First-principles data

Calculations on ordered Ga0.875Al0.125As (space group F-43m) with r²SCAN yield a ΔHf of -0.47 eV atom⁻¹. With r2SCANh, we obtain for Mg2HgZn2Se5 (space group I-4m2) a ΔHf of -1.01 eV atom⁻¹. Calculations on Ba4P2O (space group P2_1/c) with HSEsol yield a ΔHf of -1.60 eV atom⁻¹. Calculations on Ca4Al2Si2O11 (space group C2) with r2SCAN+rVV10 yield a ΔHf of -3.35 eV atom⁻¹. Calculations on BaPd2Sn (space group Pmmn) with r²SCAN yield a ΔHf of -0.76 eV atom⁻¹. With optB86b-vdW, we obtain for LaTe3 (space group Cmcm) a ΔHf of -1.11 eV atom⁻¹. Calculations on TlBa2TaO6 (space group Fm-3m) with r²SCAN yield a ΔHf of -2.67 eV atom⁻¹. With r²SCAN, we obtain for SrLaZnRuO6 (space group P21) a ΔHf of -2.39 eV atom⁻¹. Calculations on PtAlO4 (space group I41md) with r²SCAN yield a ΔHf of -1.68 eV atom⁻¹. Calculations on Mg2MnF6 (space group P4_2/mnm) with r²SCAN yield a ΔHf of -3.51 eV atom⁻¹. With r2SCAN+rVV10, we obtain for La10C4I15 (space group P-1) a ΔHf of -1.49 eV atom⁻¹. With r²SCAN, we obtain for Sc5Ag4Si6 (space group Immm) a ΔHf of -0.52 eV atom⁻¹. Calculations on LaTa3O9 (space group P21/m) with HSE yield a ΔHf of -3.01 eV atom⁻¹. Calculations on Pr2Ni3Rh (space group R-3m) with r²SCAN yield a ΔHf of -0.35 eV atom⁻¹. With r²SCAN, we obtain for μ-Mo6Co7 a ΔHf of 0.08 eV atom⁻¹. Calculations on Rb5AgI4 (space group I4/mmm) with r2SCAN+rVV10 yield a ΔHf of -1.31 eV atom⁻¹.